Computed values

α-TeO2 in P41212, Co substituting for Te, 1 in 8 | r2SCAN | lattice constant a 4.794 Å | lattice constant c 7.706 Å | mean distance from the doped site to its 4 nearest neighbours 1.795 Å | change in volume per atom -2.240 %
MoPt₃ in Pmmm, (110) surface plane, 6.8 Å thick film | HSE06 | theoretical band gap 0.00 eV
Ti₆Al₂N in P3̄m1 | LDA | density of states within about 0.4 eV of the Fermi level 1.020 states/eV per atom
In4Ga4As3Sb5 in P1 | HISS | theoretical widest gap near the Fermi level 0.644 eV | theoretical gap between filled and empty levels 0.644 eV